DFT results

Crystal & System & Theory & Remark & Isotropic hyperfine coupling constant of ¹⁷⁷Hf [MHz] & ¹⁷⁷Hf anisotropic hyperfine parameter b (A∥ = a + 2b) [MHz] \\
\hline
m-hafnium oxide & W-Al pair (W$_{\mathrm{Hf}}$–Al$_{\mathrm{Hf}}$), charge -1, spin 1, about C1 symmetry, nucleus: Hf with 7 O at 2.03 to 2.27 Å, 3.3 Å from the atom with the most spin & HSE & hardly checked against measurements for such a metal; the isotropic part lacks core polarization & 4.80 & 0.23 \\